[r2SCAN+rVV10] Cu1 Mo1 O6 Te1 [P21212]: 1D u_rms(Cu) at 0 K = 0.042 Å, 1D u_rms(Mo) at 0 K = 0.037 Å, 1D u_rms(Te) at 0 K = 0.033 Å, 1D u_rms(O) at 0 K = 0.061 Å
[r2SCAN with HSE06 band edges] Ta/CdZnTe2(001) Schottky junction (remark: this method failed a lab check: a barrier's change between two contacts on one III–V crystal; this method failed a lab check: a barrier's change between two nitrides or other such compounds on Si or Ge): Schottky barrier to the conduction band = 0.88 eV, Schottky barrier to the valence band = 0.59 eV
[r2SCAN+rVV10] palladium gold fluoride PdAu2F6 [P-1]: electric field gradient Vzz at Au = -19.1 ×10²¹ V/m², (Vxx − Vyy)/Vzz at the Au site = 0.46, Au quadrupolar coupling magnitude = 253 MHz, Au NQR frequency ν_NQR (highest line) = 131 MHz
[r2SCAN with spin–orbit coupling] lanthanum cobalt nickel phosphide LaCoNiP2 [I-4m2]: orbital magnetic moment of lanthanum with spins along c = 0.006 μB, orbital moment of La for a-axis magnetisation = 0.005 μB
[r2SCAN+rVV10 shifted to the HSE06 gap] potassium cerium scandium sulfide K2CeScS4 [P2/m]: calculated excess of the optical onset over the energy gap = 0.06 eV, direct absorption onset at α = 10 μm⁻¹ = 5.18 eV, α_dir(589 nm) = 0.00 per μm, photovoltaic efficiency limit of a 0.5 μm film from direct optical transitions = 10.0 %
[HSE06 with spin–orbit coupling] magnetoplumbite-type strontium dodecaaluminate, conduction-band electrons: S (900 K, doping 1e+18 cm⁻³) = -530 μV/K, S (900 K, doping 1e+19 cm⁻³) = -333 μV/K, S (900 K, doping 1e+20 cm⁻³) = -151 μV/K
[r2SCAN with spin–orbit coupling] LaZrCo10 [Pmmm]: orbital moment of La for a-axis magnetisation = -0.025 μB, orbital moment of Zr for a-axis magnetisation = -0.028 μB, orbital magnetic moment of lanthanum with spins along c = -0.018 μB, orbital magnetic moment of zirconium with spins along c = -0.032 μB
[DFT (r2SCAN)] La2Ir2Ga [Immm]: electric field gradient Vzz at Ir = 36.3 ×10²¹ V/m², (Vxx − Vyy)/Vzz at the Ir site = 0.70